First-principles data

Within SG4, Zr2TiC3 [I4/mmm] is found to have a density of electronic states g(E) within roughly 0.4 eV on either side of the Fermi level of 0.157 states/eV per atom.

Cd substituting for Al in Ru2IrCuAl4 [P4/mmm] (1 in 16) was studied in r2SCAN-L, where its density of electronic states g(E) within roughly 0.4 eV on either side of the Fermi level equals 0.353 states/eV per atom.

Within HSE06, Ag_Rh in ZnRh2Ba [R-3m] (25% Ag) is found to have a density of electronic states g(E) within roughly 0.4 eV on either side of the Fermi level of 0.352 states/eV per atom.

V_Ir^0 in GaIr2Sr2Si [P4mm] (24-atom cell) was studied in LDA, where its density of electronic states g(E) within roughly 0.4 eV on either side of the Fermi level equals 0.490 states/eV per atom.

In substituting for Al (10-fold site) in Pd7Al3 [P-1] (1 in 9) was studied in BEEF-vdW, where its density of electronic states g(E) within roughly 0.4 eV on either side of the Fermi level equals 0.311 states/eV per atom.

Within r2SCAN+SOC, V_Pt^0 (next to 4 Mg and 8 Pt) in AlPt6Mg [P4/mmm] (32-atom cell) is found to have a density of electronic states g(E) within roughly 0.4 eV on either side of the Fermi level of 0.683 states/eV per atom.

γ-MoC [P-6m2] was studied in vdW-DF3-opt2, where its density of electronic states g(E) within roughly 0.4 eV on either side of the Fermi level equals 0.235 states/eV per atom.

Within HSE06, V_Mg^0 in GaIr2Mg2 [P4/mbm] (40-atom cell) is found to have a density of electronic states g(E) within roughly 0.4 eV on either side of the Fermi level of 0.126 states/eV per atom.